Zr7Pd13 (#12)
functional: r2SCAN
average volume per atom: 17.3 Å^3/atom

K3IrCl6 (#14)
functional: r2SCAN
average volume per atom: 27.8 Å^3/atom

NdMg5Ni (Cmcm)
functional: r2SCAN
ρ: 3.52 g/cc
decomposition energy ΔEd (compound minus competing phases): 7 meV atom⁻¹
N(EF): 0.40 per eV per atom

LuAlO3 (#62)
functional: r2SCAN
ρ: 8.37 g/cc
decomposition energy ΔEd (compound minus competing phases): 8 meV atom⁻¹
cohesion energy: 6.90 eV atom⁻¹
expt.: density 8.34 g/cm³ (perovskite, single crystal)

HgSeSO7 (#4)
functional: r2SCAN
ρ: 4.34 g/cc
decomposition energy ΔEd (compound minus competing phases): 62 meV atom⁻¹
cohesion energy: 3.42 eV atom⁻¹

rutile-type NiF2
functional: r²SCAN, with faces that a learned potential relaxed and DFT didn't
nanoparticle formation energy ΔEf at a size of 5 nm, using slab models relaxed only with a machine-learned interatomic potential: -2.177 eV atom⁻¹

Ba4Pd11Cd2H2 (C2/m), (001) surface
functional: r2SCAN
surface energy γ: 0.36 J m-2

CdThTeO6 (#149)
functional: HSE06
computed Eg: 4.46 eV

Ba3In2N2 (#12)
functional: a learned potential, which relaxed it where DFT didn't
MLIP-relaxed volume: 28.82 Å^3/atom
energy of formation from structural optimisation using only a machine-learning force field: -0.479 eV atom⁻¹
energy relative to competing phases after MLIP-only relaxation: 65 meV atom⁻¹

SmOs2Si2 (I4/mmm)
functional: r2SCAN
ρ: 11.42 g/cc
decomposition energy ΔEd (compound minus competing phases): -111 meV atom⁻¹
N(EF): 0.50 per eV per atom

crystal of GaAs with zinc doping of 10^16.4 per cm³, thermally annealed at 400 °C following 600 °C growth at anion share 0.2 under hydrogen at 10^−1 bar
functional: our DFT code (r²SCAN)
log10 of the p-type carrier density in 1/cm³: 16.40
dopant supersaturation: -1.05 eV

AuTiS2 (#187)
functional: PBE
computed Eg: 0.00 eV

BaZnBiSb (#139)
functional: r²SCAN+rVV10
ρ: 7.20 g/cc
decomposition energy ΔEd (compound minus competing phases): 1 meV atom⁻¹
cohesion energy: 3.03 eV atom⁻¹
N(EF): 0.14 per eV per atom

MgTiN2 (R-3m)
functional: r2SCAN
formation energy per atom: -1.56 eV atom⁻¹

HfAsTe (011) (#71)
functional: r²SCAN+rVV10
surface energy γ: 0.56 J m-2

Be-doped GaAs (10^20.6 cm⁻³) grown at 1000 °C with an anion share of 0.67
functional: VASP (PBEsol with hybrid band edges)
remark: in holes, at the solubility limit
common logarithm of the doping limit per cubic centimetre: 20.36